r²SCAN gives a (100)-oriented film of Pd2PtCo3O6 (about 13 Å thick (on the ordered crystal's own axes), with S for the outermost O) a density of electronic states g(E) within roughly 0.2 eV on either side of the Fermi level of 0.227 states/eV per atom. PBE predicts that rhombohedral TiNiSi4 (11-20) in R-3m, rhombohedral (9.1 Å film) has a density of electronic states g(E) within roughly 0.2 eV on either side of the Fermi level of 0.423 states/eV per atom. PBEsol predicts that full-Heusler Ni2MnSn (110) (8.4 Å film) has a density of electronic states g(E) within roughly 0.2 eV on either side of the Fermi level of 0.626 states/eV per atom, a spin polarisation near the Fermi level of -31.23 % and a largest local spin magnetic moment μ_spin of 3.783 μ_B. r²SCAN gives orthorhombic TiCoSi (100) in Pnma, orthorhombic (9.1 Å film) a density of electronic states g(E) within roughly 0.2 eV on either side of the Fermi level of 0.683 states/eV per atom. LDA predicts that trigonal In3AsSb2 in P3m1, trigonal (remark: doubtful) has a density of electronic states g(E) within roughly 0.2 eV on either side of the Fermi level of 0.040 states/eV per atom. LDA (VWN) gives FeB-type hafnium monosilicide a density of electronic states g(E) within roughly 0.2 eV on either side of the Fermi level of 0.234 states/eV per atom. PBE predicts that the (100) surface of ZrNiSi2 in Pmn21 (5.8 Å film) has a density of electronic states g(E) within roughly 0.2 eV on either side of the Fermi level of 0.636 states/eV per atom. PBE predicts that a (11-20)-oriented film of zirconium diboride (ZrB2) (about 9 Å thick, with Nb for the outermost Zr) has a density of electronic states g(E) within roughly 0.2 eV on either side of the Fermi level of 0.290 states/eV per atom. PBEsol predicts that trigonal Pt2Al3 (10-10) in P-3m1, trigonal (3.6 Å film) has a density of electronic states g(E) within roughly 0.2 eV on either side of the Fermi level of 0.537 states/eV per atom. PBE predicts that the (010) surface of PtGe2 in Pnnm (15.5 Å film) has a density of electronic states g(E) within roughly 0.2 eV on either side of the Fermi level of 0.454 states/eV per atom. PBE+D3(BJ) predicts that 1T-niobium diselenide in P-3m1, trigonal has a density of electronic states g(E) within roughly 0.2 eV on either side of the Fermi level of 0.550 states/eV per atom and an average electron speed at the Fermi level of 5.111 10⁵ m/s. PBE gives rhombohedral Ge5Si2C3 (11-20) in R3m, rhombohedral (3.5 Å film) a density of electronic states g(E) within roughly 0.2 eV on either side of the Fermi level of 0.378 states/eV per atom.